First-principles data

| Crystal | System | Theory | Remark | Result |
|---|---|---|---|---|
| atomic I adsorbed on Si-terminated NiSi2(111) | - | rev-vdW-DF2 | - | d_min(I–Si), adsorbate I to surface Si 2.51 angstrom |
| SiI4/Si(100)-p(2×2), clean surface with buckled dimers | intact molecule, surface coverage 0.85 nm^-2 | r2SCAN+rVV10 | at best metastable, as a reacted form is lower in r2SCAN+rVV10 | d_min(I_ads-Si_surf) 2.75 angstrom; largest change in I-Si bond length on adsorption 0.109 angstrom |
| I* on Si-terminated tetragonal MoSi2(112) | - | rev-vdW-DF2 | - | d_min(I–Si), adsorbate I to surface Si 2.52 angstrom |